Computed values

formula; space group; system; theory; result
CdHg2S3; Cc; Se substituting for S (site 3 of 3), 1 in 18; DFT-r2SCAN; "unit-cell edge length a 7.253 Å; b-axis length 12.57 Å; lattice parameter c 7.259 Å; mean dopant-site bond length (CN = 4) 2.654 Å; atomic volume change ΔΩ/Ω_0 0.713 %"
wurtzite-derived magnesium germanium nitride; -; point defect Zn_{Mg}, 1/8 substitution; DFT-HSE06; "unit-cell edge length a 5.488 Å; b-axis length 6.576 Å; lattice parameter c 5.167 Å; mean dopant-site bond length (CN = 4) 2.066 Å; atomic volume change ΔΩ/Ω_0 -0.360 %"
CdHgSSe; P3m1; -; DFT-PBEsol; "unit-cell edge length a 4.227 Å; lattice parameter c 13.82 Å; crystal density 6.586 g/cm³; average nearest-neighbor distance 2.561 Å; minimum nearest-neighbour distance 2.528 Å"
Ba2Ag4Zn3Ga; C222; point defect Pt_{Ag} (site 1 of 3), 1/12 substitution; DFT-r2SCAN; "unit-cell edge length a 6.568 Å; b-axis length 6.805 Å; lattice parameter c 10.33 Å; mean dopant-site bond length (CN = 4) 2.563 Å; atomic volume change ΔΩ/Ω_0 -0.866 %"